formula, symmetry, case, method, result
trigonal TaSiC2, "P3m1, #156", (0001) plane strained biaxially by +0.5%, PET-OMAD-S (machine-learned potential), energy relative to the unstrained structure 0.699 meV per atom; mean in-plane stress (negative in compression) 1.832 GPa
Mo2S3Te, -, "sheet, -1.5% biaxial strain in its plane", GGA-PBEsol, energy relative to the unstrained structure 7.098 meV per atom; mean in-plane 2D stress (positive = tensile) -2.449 N/m
rock salt zinc(II) oxide, -, (001) plane strained biaxially by -0.5%, LDA, energy relative to the unstrained structure 0.378 meV per atom; mean in-plane stress (negative in compression) -1.313 GPa
trigonal TaCr3CN3, "P3m1, #156", -1.6% [0001] uniaxial strain, PET-MAD-S 1.6 (machine-learned potential), "energy relative to the unstrained structure 4.339 meV per atom; σ (uniaxial, tension positive) -9.873 GPa"
SnGeSb4Se8, Cm, +1.5% biaxial strain in the (010) plane, GGA-PBEsol, energy relative to the unstrained structure 2.434 meV per atom; mean in-plane stress (negative in compression) 1.037 GPa
cubic perovskite NbSrO3, "Pm-3m, #221", +2% [001] uniaxial strain, PET-OMat-S (machine-learned potential), "energy relative to the unstrained structure 4.372 meV per atom; σ (uniaxial, tension positive) 5.027 GPa"
monoclinic ordered InGa0.5Al0.5O3, "Cm, #8", (001) plane strained biaxially by -2%, MACE-MPA-0+D3(BJ) (machine-learned potential), energy relative to the unstrained structure 6.057 meV per atom; mean in-plane stress (negative in compression) -4.220 GPa
rhombohedral ordered Hg0.5Zn0.5S0.5Te0.5, "R3m, #160", +0.5% [11-20] uniaxial strain, GGA-PBE, "energy relative to the unstrained structure 0.029 meV per atom; σ (uniaxial, tension positive) 0.128 GPa"